Computed values

[LDA] monoclinic AlGa2S3 (Cm) (remark: doubtful: it includes the strain energy of another functional's geometry): formation energy referenced to the C2/m phases of GaS and AlS = -8.061 meV atom⁻¹
[PBEsol+D3(BJ)] monoclinic Al2GaS3 (C2/m) (remark: doubtful: it includes the strain energy of another functional's geometry): formation energy referenced to the C2/m phases of GaS and AlS = -1.744 meV atom⁻¹